Simulation summary

- intermediate in the aqueous cleavage of the Si-O bond of Si(CH3)2(OH)-OSiH3 (a cluster model of a low-k organosilicate) by F⁻, 3 further explicit waters, etchant at 1 mol/L, associative path; at this point: adduct: B3LYP-D4/C-PCM Si-O distance (bond to the leaving group) 1.847 Å, Si-F distance (new bond) 1.811 Å, angle between the new bond and the bond to the leaving group 171 degrees
- second transition state in the aqueous cleavage of the Si-O bond of Si(OCH3)2(CH2CH2CH3)-OCH3 by OH⁻, 3 further explicit waters, etchant at 1 mol/L, associative path; at this point: Si-O breaks and H transfer: B3LYP-D4/C-PCM Si-O distance (bond to the leaving group) 2.415 Å, magnitude of the imaginary frequency 147 cm-1
- third intermediate in the aqueous cleavage of the Si-O bond of Si(OH)3-OH by water, 3 further explicit waters, in pure water, associative path; at this point: adduct: B3LYP-D4/C-PCM Si-O distance (bond to the leaving group) 1.924 Å
- third transition state in the aqueous cleavage of the Si-O bond of Si(OH)3-OGa(OH)2(H2O) (a cluster model of a silicate of Ga) by HF, 3 further explicit waters, etchant at 1 mol/L, associative path; at this point: Si-O breaks: B3LYP-D4/C-PCM Si-O distance (bond to the leaving group) 2.310 Å, magnitude of the imaginary frequency 144 cm-1
- first transition state in the aqueous cleavage of the Si-O bond of Si(OH)3-OH by HF with HCl, 3 further explicit waters, etchant at 1 mol/L, its parts already together, associative path; at this point: Si-F forms and H transfer: B3LYP-D4/C-PCM Si-O distance (bond to the leaving group) 1.680 Å, magnitude of the imaginary frequency 170 cm-1, Si-F distance (forming bond) 2.111 Å, angle between the forming bond and the bond to the leaving group 82 degrees
- first intermediate of Si–O bond scission in Si(OSiH3)2(OH)-OSiH3 (SiO2 cluster model) by aqueous HF2⁻, 3 further explicit waters, etchant at 1 mol/L, associative path; at this point: adduct: B3LYP-D4/C-PCM Si-O distance (bond to the leaving group) 1.747 Å, Si-F distance (new bond) 1.766 Å, angle between the new bond and the bond to the leaving group 178 degrees
- the second transition state in the aqueous cleavage of the Si-O bond of Si(OSiH3)F2-OSiH3 (a cluster model of SiO2) by water (helped by F⁻), 3 further explicit waters, etchant at 1 mol/L, associative path; at this point: H transfer: B3LYP-D4/C-PCM Si-O distance (bond to the leaving group) 1.658 Å, magnitude of the imaginary frequency 122 cm-1
- third activated complex of the reaction in which H3PO4 splits the silicon–oxygen bond of Si(OH)3-OSiH3 (a cluster mimicking SiO2) in aqueous solution, 3 further explicit waters, etchant at 1 mol/L, associative path; at this point: Si-O breaks: B3LYP-D4/C-PCM Si-O distance (bond to the leaving group) 2.326 Å, magnitude of the imaginary frequency 98 cm-1